* amorphous SiO2 surface bearing 4.1 OH groups per nm², Hf(NO3)4 adsorbed on a full inhibitor layer of acetic acid (bound by AcOH + OH* → C2H3O2* + H2O; 3.4 per nm²), 1.45 nm² slab cell, gas phase at 10 Pa: transition-state theory on r²SCAN+rVV10 (remark: not checked against measurements; one patch of a glass that a learned potential made; the slab has a lower form; with estimated vibrations) log₁₀ of the equilibrium fractional surface coverage of the undissociated molecule at 250 °C, reactions excluded -2.1